Calculated properties

When tetragonal intermetallic Zr2RuHg in P4/mmm, tetragonal is calculated with HSE06, the K_0 is 146 GPa.

We ran PET-OMAD-S (machine-learned potential) on hexagonal K3P (potassium phosphide) in P63/mmc, hexagonal and found that its K_0 is 14 GPa.

We ran PET-OMat-S (machine-learned potential) on tetragonal intermetallic WAg2Cu in P4/mmm, tetragonal and found that its K_0 is 143 GPa.

We ran PBEsol on tetragonal intermetallic HfAu5Al in P4/mmm, tetragonal and found that its K_0 is 149 GPa.

We ran PET-MAD-S 1.6 (machine-learned potential) on trigonal intermetallic V2Re in P-3m1, trigonal and found that its K_0 is 188 GPa.

We ran HSE06 on tetragonal CaCrMnP2 (calcium chromium manganese phosphide) in I-4m2, tetragonal (remark: doubtful: it relaxed to a cell whose proportions differ from the given one's by over 8%) and found that its K_0 is 38 GPa.

When Mn3Pb in P63/mmc is calculated with PET-OMat-S (machine-learned potential), the K_0 is 164 GPa.

We ran PBEsol on orthorhombic Be3CdS3Se in Pmm2, orthorhombic and found that its K_0 is 82 GPa.

We ran PBEsol on rhombohedral Ag3SSe3Ta in R3m, rhombohedral and found that its K_0 is 26 GPa.

When rhombohedral Ge4S7Te in R3m, rhombohedral is calculated with HSE06, the K_0 is 55 GPa.

We ran r2SCAN on triclinic As2Cs2SSe4Te in P1, triclinic and found that its K_0 is 11 GPa.

We ran rVV10 on trigonal Ge2S3Te in P3m1, trigonal and found that its K_0 is 39 GPa.